Calculated properties

| crystal | space group | system | theory | remark | result |
|---|---|---|---|---|---|
| orthorhombic CoNiGeSi | #25 | -3% (100) biaxial strain, out-of-plane dimension fixed | DFT-PBEsol | doubtful: the average over energy may be far from the value at the Fermi level itself, and can even change the other way | DOS within ~0.2 eV of E_F 0.497 states/eV per atom |
| indium(III) telluride | - | 2D sheet | DFT-PBE | doubtful | directionally averaged hole effective mass (harmonic mean) 0.329 m0 |